{"formula": "copper", "sg": "Fm3̄m, #225", "case": "brittle cleavage along a (100) sheet of Ca solutes occupying Cu lattice sites, 3.92 Ca per nm² or 1 per 4 primitive cells of the plane, neutral cell, cut between atomic planes 1.79 Å apart", "xc": "r²SCAN", "remark": "not checked against measurements", "change in unrelaxed cleavage energy per Ca atom with respect to the pristine crystal [eV]": -1.06, "maximum traction under rigid separation [GPa]": 18.1, "change in peak cohesive stress (σ_max − σ_max,pure)/σ_max,pure [%]": -23.2}